| Compound | System | Method | Remark | Result |
|---|---|---|---|---|
| amorphous 1:1:2 indium-gallium-zinc oxide | O atom (bonded to 4 Zn; 3.04 Å from the defect) at an O vacancy holding one H (charge +1; as H on metal; the missing O was bonded to 2 In and 2 Zn; nearest metals Zn at 1.8 Å, In at 2.1 Å, In at 2.3 Å, Zn at 2.5 Å and In at 3.1 Å) | r2SCAN meta-GGA | such values missed their lab check; a learned potential made the glass | oxygen-17 quadrupolar coupling C_Q -2.07 MHz; electric field gradient asymmetry parameter 0.89 |
| amorphous 5:1:6 indium-gallium-zinc oxide | O atom (bonded to 1 In and 2 Zn; 2.02 Å from the defect) at interstitial H (charge +1; as a hydroxyl; nearest metals Zn at 2.5 Å, Zn at 2.6 Å, In at 2.6 Å, In at 2.6 Å and In at 2.8 Å) | r2SCAN meta-GGA | such values missed their lab check; a learned potential made the glass | oxygen-17 quadrupolar coupling C_Q 3.84 MHz; electric field gradient asymmetry parameter 0.69 |
| amorphous In-Zn-O with In:Zn = 1:2 | O atom (bonded to 1 In and 3 Zn; 3.52 Å from the defect) at interstitial H (charge -1; as H on metal; nearest metals In at 1.9 Å, In at 1.9 Å, In at 3.1 Å, Zn at 3.1 Å and Zn at 3.2 Å) | HSE06 on r²SCAN geometries | such values missed their lab check; a learned potential made the glass; usually not the lowest form at this charge | oxygen-17 quadrupolar coupling C_Q -1.60 MHz |
| amorphous 1:3:6 indium-gallium-zinc oxide | O atom (bonded to 1 In, 1 Ga and 2 Zn at 1.81 to 2.34 Å), pristine, quenched model 4 | r²SCAN with semicore states | such values missed their lab check; a learned potential made the glass | oxygen-17 quadrupolar coupling C_Q -3.67 MHz |